First-principles data

| crystal | space group | system | theory | remark | result |
|---|---|---|---|---|---|
| AlMo₆Ti | Pm3̄ | Ge_Al center, 1 out of 4 | r²SCAN | - | electronic density of states near the Fermi level (within about 0.4 eV) 0.681 states/eV per atom |
| GaY₆As₂ | - | film, in (101̄0) orientation,, about 14 Å thick, orientation given in the ordered crystal's axes, with lanthanum in place of the outermost yttrium | SG4 | - | electronic density of states near the Fermi level (within about 0.2 eV) 1.363 states/eV per atom |
| Al₂Ga₄AsSb₅(1 0 0) surface | C2 | d_slab = 6.4 Å | HSE06 | - | EA 4.56 eV |
| GaV₂C MAX phase | - | Ru_V center, 1 out of 16 | PET-OMAD-S (machine-learned potential) | - | ΔE_sub 1.42 eV |
| Cr₂Mo₄S₄AsSe₇ | Cm | intermediate pair configuration | rVV10 | doubtful | calculated E_gap (HOMO-LUMO) 0.000 eV |
| Ti2VFe | P4/mmm | (110) surface, 8.3 Å film | HSE03 | doubtful: it includes the strain energy of another functional's geometry | surface energy 2.44 J/m^2 |
| AgScY₂ | P4/mmm | Cd_Sc center, 1 out of 8 | r²SCAN | - | electronic density of states near the Fermi level (within about 0.4 eV) 1.306 states/eV per atom |
| Fe₂GdB₂(1 0 1) surface | I4/mmm | d_slab = 10.0 Å | PBEsol | - | electronic density of states near the Fermi level (within about 0.2 eV) 0.811 states/eV per atom; spin polarization near the Fermi level -33.16 %; maximum site-projected spin moment 6.976 Bohr magnetons |
| perovskite CuRbF₃ | I4/mcm | - | HSE06 | - | V/N 15.1 Å³ per atom |
| Cr₃V₃Ge₂(101̄0) surface | R32 | d_slab = 7.5 Å | r²SCAN | - | electronic density of states near the Fermi level (within about 0.2 eV) 0.809 states/eV per atom |
| AgAl | - | (100) film, about 9 Å thick ({110} on the underlying cubic axes), with Sn for the outermost Al | r²SCAN | doubtful | electronic density of states near the Fermi level (within about 0.2 eV) 0.305 states/eV per atom |
| MgLaNO | Pca21 | (100) surface, 5.7 Å film | HSE06 | - | valence band maximum below the vacuum level 3.86 eV |